phonons alone in r2SCAN, at 300 K run on orthorhombic Y2CdN (yttrium cadmium nitride) (#63) finished: mean free path of electrons at 300 K in r2SCAN, with any correction for spin-orbit coupling = 5.8 nm, phonon-limited resistivity at 300 K in r2SCAN, with any correction for spin-orbit coupling = 48.75 μΩ cm
HSE06 run on MgFeCrO4 (P4122), temperature: 300 (remark: without scattering by spins) finished: lattice thermal conductivity in its best direction at 300 K by the Boltzmann equation in HSE06 = 35.44 W/(m K), mean lattice thermal conductivity with one isotope of each element at 300 K by the Boltzmann equation in HSE06 = 34.26 W/(m K), lattice thermal conductivity along a at 300 K by the Boltzmann equation in HSE06 = 33.12 W/(m K), lattice thermal conductivity along b at 300 K by the Boltzmann equation in HSE06 = 33.12 W/(m K), lattice thermal conductivity along c at 300 K by the Boltzmann equation in HSE06 = 35.44 W/(m K)
r2SCAN+rVV10 run on triclinic In2SiS3 (#2) finished: volume = 25.1 Å³/atom
BSE on r2SCAN run on trigonal CsP3O8 (#147) finished: linear dichroism of the P K edge = 0.83 Mb, depth of the P K edge's first peak under the conduction band by the Bethe-Salpeter equation = 2.0 eV